Computed values

Within r²SCAN+rVV10, C₁₂H₇N₃OS (space group #9) is found to have a mean atoms-in-molecules (AIM) charge on C of 0.34 e, a mean atoms-in-molecules (AIM) charge on H of 0.09 e, a mean atoms-in-molecules (AIM) charge on O of -1.22 e, a mean atoms-in-molecules (AIM) charge on N of -1.29 e and a mean atoms-in-molecules (AIM) charge on S of 0.30 e.

Y₄Sc₃ (space group #148) was studied in r²SCAN, where its mean atoms-in-molecules (AIM) charge on Y equals 0.53 e and its mean atoms-in-molecules (AIM) charge on Sc equals -0.70 e.

LiSbS₂ (space group #15) was studied in r²SCAN, where its mean atoms-in-molecules (AIM) charge on Li equals 0.91 e, its mean atoms-in-molecules (AIM) charge on Sb equals 1.27 e and its mean atoms-in-molecules (AIM) charge on S equals -1.09 e.

Ba₃LaBi₂O₉ (space group #164) was studied in r²SCAN, where its mean atoms-in-molecules (AIM) charge on Ba equals 1.61 e, its mean atoms-in-molecules (AIM) charge on La equals 2.10 e, its mean atoms-in-molecules (AIM) charge on Bi equals 2.38 e and its mean atoms-in-molecules (AIM) charge on O equals -1.30 e.

manganese(II) bromide (space group #166) was studied in r²SCAN+U+rVV10, where its mean atoms-in-molecules (AIM) charge on Mn equals 1.35 e and its mean atoms-in-molecules (AIM) charge on Br equals -0.68 e.

C12H28Cs2MgN12O22 (space group P-1) was studied in r²SCAN+rVV10, where its mean atoms-in-molecules (AIM) charge on Cs equals 0.92 e, its mean atoms-in-molecules (AIM) charge on Mg equals 1.78 e, its mean atoms-in-molecules (AIM) charge on C equals 1.97 e, its mean atoms-in-molecules (AIM) charge on O equals -1.28 e, its mean atoms-in-molecules (AIM) charge on N equals -1.34 e and its mean atoms-in-molecules (AIM) charge on H equals 0.60 e.

Within r²SCAN+rVV10, C₄H₈F₄O₂Te (space group #15) is found to have a mean atoms-in-molecules (AIM) charge on C of 0.46 e, a mean atoms-in-molecules (AIM) charge on H of 0.06 e, a mean atoms-in-molecules (AIM) charge on O of -1.11 e, a mean atoms-in-molecules (AIM) charge on Te of 2.75 e and a mean atoms-in-molecules (AIM) charge on F of -0.72 e.

Within r²SCAN, ordered Ca₂Hg₀.₅Cd₀.₅Pb (space group #166) is found to have a mean atoms-in-molecules (AIM) charge on Ca of 1.34 e, a mean atoms-in-molecules (AIM) charge on Hg of -1.08 e, a mean atoms-in-molecules (AIM) charge on Cd of -0.85 e and a mean atoms-in-molecules (AIM) charge on Pb of -1.72 e.